First-principles data

## 4H-SiC in P63mc, Ru on Si's site, 4H polytype, charge -1, spin 1/2, on the hexagonal site of Si, about Cs symmetry, nucleus: Si with 4 C at 1.87 to 1.90 Å, 3.09 Å from the atom with the most spin, mean of 2 alike
hybrid DFT (HSE06) results
remark: the isotropic part lacks core polarization
isotropic ²⁹Si hyperfine parameter A_iso: -11.0 MHz
anisotropic HF interaction constant b for ²⁹Si (defined by A∥ = a + 2b): -0.70 MHz

## diamond cubic silicon, Se_Si-Se_Si associate, charge +1, spin 1/2, about D3d symmetry, nucleus: Si with 3 Si at 2.32 to 2.35 Å and 1 Se at 2.40 Å, with the most spin, mean of 6 alike
PBEsol on HSE06 geometries results
remark: probably depends on the cell's size; sensitive to the k-mesh; the isotropic part lacks core polarization
isotropic ²⁹Si hyperfine parameter A_iso: -10.7 MHz
anisotropic HF interaction constant b for ²⁹Si (defined by A∥ = a + 2b): -4.87 MHz